Calculated properties

near-interfacial O vacancy in the Al₂O₃/In₀.₅Ga₀.₅As(001) heterostructure (As-terminated substrate), 1.0 Å into the amorphous Al2O3 from interface 1, the upper As-terminated (001) face of In0.5Ga0.5As against Al2O3, total charge 0, reaction: the O vacancy + H2 → 2 H on its cations by RPBE (remark: one path at one site in one model; the products have a lower arrangement; not checked against measurements) → backward barrier 1.11 eV, reaction energy -0.52 eV
the aqueous cleavage of the Si-O bond of SiH3-OSiH3 (a cluster model of hydrogen silsesquioxane) by HF2⁻, 3 further explicit waters, etchant at 1 mol/L, associative path by LC-ωPBE-D3(BJ)/SMD//B3LYP-D4 (remark: this method missed its lab check; the change with temperature is unreliable) → common logarithm of the transition-state theory (TST) rate per bond per second in 1 molar etchant at 80 °C 2.0